ωB97M-V/SMD//B3LYP-D4 with no outer waters run on aqueous [ScF(H2O)5]²⁺ ion, singlet with an octahedral ligand arrangement finished: ε_HOMO = -12.798 eV, LUMO level (possibly a diffuse orbital) = 0.318 eV, solvation energy from a continuum solvent model = -971.2 kJ/mol, dipole moment about the center of mass = 12.63 D
rev-vdW-DF2 run on the transition state for diffusion of B into the Si-terminated C54-TiSi2(111) surface, axes a < b < c, 1.5 B atoms/nm², between its most stable site up to 2.15 Å deep and that 2.15 to 4.3 Å deep (remark: the clean surface is partly reconstructed) finished: vertical offset of B above the highest atoms of the clean substrate = -2.53 Å, minimum B–Si interatomic distance = 1.91 Å, minimum B–Ti interatomic distance = 2.07 Å, q_Bader(B) = -1.36 e
r²SCAN+rVV10//rev-vdW-DF2 run on dissociation of adsorbed ZnI2 into adsorbed ZnI and I on Mo(110) (remark: this method puts whole depositions too far uphill; a bond is so stretched that an adsorbate may be little more than its pieces) finished: ΔE of reaction with adsorbates at infinite separation = -0.41 eV
r²SCAN+rVV10 run on bare a-HfO2 slab, etch step *HfBr3 + HBr(g) → *HfBr3-Br + H (on 1 O) (HBr splitting its H-Br bond; once the site has reacted with 3 HBr), 1.19 nm^2 surface supercell (remark: one patch of a glass that a learned potential made; the saddle covers only a later part of the step; the saddle may be that of another motion) finished: r(Hf-Br) at the TS, bond formed = 3.99 Å, r(Br-H) at the TS, bond broken = 2.78 Å, ν_imag of the transition state (lower bound) = 26 cm-1
BEEF-vdW on rescaled rev-vdW-DF2 geometries run on one C atom replacing one Si atom 4.5 Å under the Si-terminated (011) face of IrSi, lattice parameters b < a < c (remark: the same calculation in rev-vdW-DF2 missed its lab check on pure metals) finished: ΔE_sub for C replacing Si, with μ(C) = E(CH4, gas) − 2 E(H2, gas) and μ(Si) = E(solid Si) per atom = 5.11 eV
PBEsol on HSE06 geometries run on wurtzite OZn, nitrogen replacing oxygen, charge +2, spin 1/2, about Cs symmetry, nucleus: Zn with 4 O at 1.97 to 1.99 Å, 5.01 Å from the atom with the most spin, mean of 2 alike (remark: this charge is never the stable one; the isotropic part lacks core polarization) finished: isotropic part of the zinc-67 hyperfine coupling = 2.35 MHz, ⁶⁷Zn dipolar hyperfine coupling T (A∥ = a_iso + 2T) = 0.32 MHz
optB88-vdW on rev-vdW-DF2 geometries run on bare Ni(111), ordered monolayer of the thiol C4H10S (R-SH → RS* + ½ H2, R = butyl), 4.81 molecules per nm², 1 per cell (remark: not checked against measurements; uncertain by about 0.2 μB) finished: change in the ferromagnetic slab's spin magnetic moment on monolayer formation = -0.5 μB per molecule
r²SCAN on PBEsol geometries run on AlNi [Pm-3m], anti-site disordering, long-range order parameter S = 0.91, with 1 fully ordered and 0 fully disordered finished: Fermi-level DOS per atom = 0.40 states/(eV atom), E − E_perfect per atom = 0.063 eV per atom